Computed values

Calculations on the reaction Si-N + HBr → Si-Br + H-N of one molecule with one Si-N bond in hydrogenated amorphous silicon carbon nitride (SiCN:H) with 39 at.% H (model composition Si36N22C28H54) (N bound to 3 Si is displaced from Si with 3 N and 1 C ligands, at a single representative 1.77 Å bond forming Si–N–Si angles of 118° and 122°) with r²SCAN on r²SCAN+rVV10 geometries (remark: not checked against measurements; the glass is a bond-switching model; the molecule is no longer intact at the start) yield an energy of the molecule beside the bond before it reacts (relative to the free gas and the empty glass) of -0.42 eV.
Calculations on the reaction Si-O + HF → Si-F + H-O of one molecule with one Si-O bond in porous organosilica glass (SiCOH) with Me/Si = 2/3 (simulation cell: Si27C18O45H54) (a single 1.62 Å bond, picked for its low TS energy, between the attacked Si (bound to 3 O, 1 C) and the leaving O (bound to 2 Si, bond angle 136°)) with r²SCAN+rVV10 (remark: not checked against measurements; the glass is a bond-switching model) yield an energy of the molecule beside the bond before it reacts (relative to the free gas and the empty glass) of -0.49 eV.
With r²SCAN+rVV10, we obtain for the reaction Si-Si + H2 → Si-H + H-Si of one molecule with one Si-Si bond in Si40C44H60 model of a-SiC:H at 42 at% H (at one 2.29 Å bond picked for a low transition state, with the attacked Si bonded to 2 C and 2 Si, and the leaving Si to 1 H, 2 C and 1 Si at angles of 94°, 107° and 116° to the bond) (remark: not checked against measurements; the glass is a bond-switching model) an energy of the molecule beside the bond before it reacts (relative to the free gas and the empty glass) of 0.12 eV.
Calculations on the reaction Si-N + NH3 → Si-NH2 + H-N of one molecule with one Si-N bond in amorphous Hf2Si2O5N2 (at one 1.7 Å bond picked as typical, with the attacked Si bonded to 2 O and 2 N, and the leaving N to 3 Si at angles of 122° and 123° to the bond) with PBE0-D3(BJ) on r²SCAN+rVV10 geometries (remark: not checked against measurements; a learned potential made the glass; other bonds change too; the search is unsure in glasses with a metal) yield an energy of the molecule beside the bond before it reacts (relative to the free gas and the empty glass) of -1.64 eV.
Calculations on the reaction Si-C + H2O → Si-OH + H-C of one molecule with one Si-C bond in hydrogenated amorphous silicon carbonitride (SiCN:H) with 21% H (modelled as Si46N32C26H28) (at one 1.92 Å bond picked for a low transition state, with the attacked Si bonded to 1 H, 1 N and 2 C, and the leaving C to 1 H and 3 Si at angles of 97°, 112° and 133° to the bond) with r²SCAN+rVV10 (remark: not checked against measurements; the glass is a bond-switching model; this glass's gap and easiest reactions may be those of defects) yield an energy of the molecule beside the bond before it reacts (relative to the free gas and the empty glass) of -0.57 eV.
With PBE0-D3(BJ) on r²SCAN+rVV10 geometries, we obtain for the reaction Si-C + H2 → Si-H + H-C of one molecule with one Si-C bond in a-SiOCN (11 at.% H, Si40O40N18C10H14 supercell) (local environment of one typical 1.84 Å bond: 1 O, 2 N and 1 C around the attacked Si, 2 H and 2 Si around the departing C, with angles of 106°, 113° and 114° to the bond at the latter) (remark: not checked against measurements; the glass is a bond-switching model) an energy of the molecule beside the bond before it reacts (relative to the free gas and the empty glass) of -0.16 eV.
Calculations on the reaction Si-CH3 + H2 → Si-H + CH4 of one molecule with one Si-CH3 bond in methyl-terminated OSG (SiCOH) with Me/Si ≈ 0.33 (Si30C10O55H30 cell) (single site chosen for a low-energy transition state: bond length 1.83 Å, Si under attack with 3 O and 1 C neighbors, departing C with 3 H and 1 Si neighbors and angles to the bond of 107°, 112° and 113°) with r²SCAN on r²SCAN+rVV10 geometries (remark: not checked against measurements; the glass is a bond-switching model) yield an energy of the molecule beside the bond before it reacts (relative to the free gas and the empty glass) of -0.02 eV.
With rev-vdW-DF2 on r²SCAN+rVV10 geometries, we obtain for the reaction Si-O + HBr → Si-Br + H-O of one molecule with one Si-O bond in amorphous organosilicate dielectric (SiCOH) with a CH2 bridge fraction of 0.25 (model composition Si32C16O48H32) (a single 1.63 Å bond, picked for its low TS energy, between the attacked Si (bound to 3 O, 1 C) and the leaving O (bound to 2 Si, bond angle 130°)) (remark: not checked against measurements; the glass is a bond-switching model) an energy of the molecule beside the bond before it reacts (relative to the free gas and the empty glass) of -0.25 eV.
Calculations on the reaction Si-Si + H2 → Si-H + H-Si of one molecule with one Si-Si bond in hydrogenated amorphous silicon, with 10% H (modelled as H12Si108) (at one 2.37 Å bond picked for a low transition state, with the attacked Si bonded to 4 Si, and the leaving Si to 4 Si at angles of 84°, 121° and 131° to the bond) with rev-vdW-DF2 on r²SCAN+rVV10 geometries (remark: not checked against measurements; a learned potential made the glass; some cells of the glass have a lower form) yield an energy of the molecule beside the bond before it reacts (relative to the free gas and the empty glass) of 0.25 eV.
Calculations on the reaction Si-N + H2O → Si-OH + H-N of one molecule with one Si-N bond in glassy Si4O5N2 (for one typical Si–N bond of length 1.73 Å, Si bound to 2 O and 2 N, departing N bound to 3 Si, Si–N–Si angles of 107° and 129° to this bond) with r²SCAN on r²SCAN+rVV10 geometries (remark: not checked against measurements; a learned potential made the glass; other bonds change too) yield an energy of the molecule beside the bond before it reacts (relative to the free gas and the empty glass) of -0.43 eV.
Calculations on the reaction Si-O + NH3 → Si-NH2 + H-O of one molecule with one Si-O bond in borophosphosilicate glass with three B and two P to 14 Si (modelled as Si28B6P4O75) (at one 1.61 Å bond picked as typical, with the attacked Si bonded to 4 O, and the leaving O to 2 Si at an angle of 139° to the bond) with r²SCAN+rVV10 (remark: not checked against measurements; the glass is a bond-switching model) yield an energy of the molecule beside the bond before it reacts (relative to the free gas and the empty glass) of -0.51 eV.
Calculations on the reaction Si-O + HF → Si-F + H-O of one molecule with one Si-O bond in phosphorus-doped oxide (PSG) with 1 P per 8 Si (Si32P4O74 cell) (attack at the Si of one SiO4 unit, 1.6 Å bond taken as typical, leaving O shared by 2 Si with a bridging angle of 156°) with rev-vdW-DF2 on r²SCAN+rVV10 geometries (remark: not checked against measurements; the glass is a bond-switching model) yield an energy of the molecule beside the bond before it reacts (relative to the free gas and the empty glass) of -0.45 eV.
Calculations on the reaction Si-O + H2O → Si-OH + H-O of one molecule with one Si-O bond in amorphous ZrSiO4 (at one 1.67 Å bond picked as typical, with the attacked Si bonded to 4 O, and the leaving O to 1 Si and 2 Zr at angles of 126° and 129° to the bond) with r²SCAN on r²SCAN+rVV10 geometries (remark: not checked against measurements; a learned potential made the glass; other bonds change too; the search is unsure in glasses with a metal) yield an energy of the molecule beside the bond before it reacts (relative to the free gas and the empty glass) of -0.91 eV.
With rev-vdW-DF2 on r²SCAN+rVV10 geometries, we obtain for the reaction Si-O + CH3OH → Si-OCH3 + H-O of one molecule with one Si-O bond in glassy SiO2 (one bond selected for low ETS, r = 1.64 Å, CN(attacked Si) = 4 O, CN(leaving O) = 2 Si, θ(Si–O–Si) = 128°) (remark: not checked against measurements; a learned potential made the glass) an energy of the molecule beside the bond before it reacts (relative to the free gas and the empty glass) of -0.18 eV.
Calculations on the reaction Si-C + HBr → Si-Br + H-C of one molecule with one Si-C bond in a-SiBCN (8 at.% H, Si28B24N54C8H10 supercell) (single site chosen for a low-energy transition state: bond length 1.93 Å, Si under attack with 3 N and 1 C neighbors, departing C with 2 B and 2 Si neighbors and angles to the bond of 95°, 112° and 129°) with r²SCAN+rVV10 (remark: not checked against measurements; the glass is a bond-switching model; this glass's gap and easiest reactions may be those of defects) yield an energy of the molecule beside the bond before it reacts (relative to the free gas and the empty glass) of -0.56 eV.
Calculations on the reaction Si-O + NH3 → Si-NH2 + H-O of one molecule with one Si-O bond in SiO2 glass with six Si atoms per OH group (represented by Si36O75H6) (one bond selected for low ETS, r = 1.64 Å, CN(attacked Si) = 4 O, CN(leaving O) = 2 Si, θ(Si–O–Si) = 120°) with r²SCAN on r²SCAN+rVV10 geometries (remark: not checked against measurements; the glass is a bond-switching model) yield an energy of the molecule beside the bond before it reacts (relative to the free gas and the empty glass) of -0.36 eV.
Calculations on the reaction Al-N + H2O → Al-OH + H-N of one molecule with one Al-N bond in glassy Al3O3N (at a 1.78 Å scissile bond chosen as representative, where the attacked aluminum has 2 O and 2 N ligands and the leaving nitrogen binds 4 Al, its other bonds at 94°, 110° and 116° to this one) with r²SCAN on r²SCAN+rVV10 geometries (remark: not checked against measurements; a learned potential made the glass; other bonds change too; the search is unsure in glasses with a metal) yield an energy of the molecule beside the bond before it reacts (relative to the free gas and the empty glass) of 0.61 eV.
With r²SCAN on r²SCAN+rVV10 geometries, we obtain for the reaction Al-N + NH3 → Al-NH2 + H-N of one molecule with one Al-N bond in glassy AlN (one Al–N bond (2.06 Å, chosen for a low saddle-point energy), Al under attack 5-fold coordinated by N, leaving N 4-fold by Al at 99°, 116° and 137° to the bond) (remark: not checked against measurements; a learned potential made the glass; other bonds change too; the search is unsure in glasses with a metal) an energy of the molecule beside the bond before it reacts (relative to the free gas and the empty glass) of 0.88 eV.
With rev-vdW-DF2 on r²SCAN+rVV10 geometries, we obtain for the reaction Ta-O + NH3 → Ta-NH2 + H-O of one molecule with one Ta-O bond in glassy Ta2O5 (one bond selected for low ETS, r = 2.04 Å, CN(attacked Ta) = 6 O, CN(leaving O) = 2 Ta, θ(Ta–O–Ta) = 110°) (remark: not checked against measurements; a learned potential made the glass; other bonds change too; the search is unsure in glasses with a metal) an energy of the molecule beside the bond before it reacts (relative to the free gas and the empty glass) of -0.44 eV.
Calculations on the reaction Hf-O + CH3OH → Hf-OCH3 + H-O of one molecule with one Hf-O bond in glassy HfO2 (one typical reaction site, bond length 2.17 Å, first shell of the attacked Hf: 7 O, of the leaving O: 4 Hf at 101°, 106° and 130° to the bond) with PBE0-D3(BJ) on r²SCAN+rVV10 geometries (remark: not checked against measurements; a learned potential made the glass; other bonds change too; the search is unsure in glasses with a metal) yield an energy of the molecule beside the bond before it reacts (relative to the free gas and the empty glass) of 2.14 eV.